DFT results

| crystal | symmetry | functional | work function [eV] |
|---|---|---|---|
| W4Ta5(110) surface | I4/mmm | r2SCAN+rVV10 | 4.97 |
| Sn6Fe6Zr(0001) surface | P6/mmm | r2SCAN | 4.77 |